{"formula": "interstitially incorporated Ba in amorphous Al2O3", "case": "charge state +2, averaged over cells", "xc": "r²SCAN", "remark": "a learned potential made the glass", "Bader charge of barium (Ba) at the saddle point of the diffusion hop [e]": 1.50, "net spin moment at the migration saddle point [μB]": 0, "dNN(Ba) at the migration transition state [angstrom]": 2.35, "strain energy of the amorphous host at the migration saddle point [eV]": 5.03}
{"formula": "an extra Ba atom in hydrogenated amorphous silicon carbonitride (SiCN:H) with 39% H", "case": "charge 0, mean over cells", "xc": "r²SCAN", "remark": "the glass is a bond-switching model", "Bader charge of barium (Ba) at the saddle point of the diffusion hop [e]": 1.52, "net spin moment at the migration saddle point [μB]": 0, "dNN(Ba) at the migration transition state [angstrom]": 2.29, "strain energy of the amorphous host at the migration saddle point [eV]": 5.35}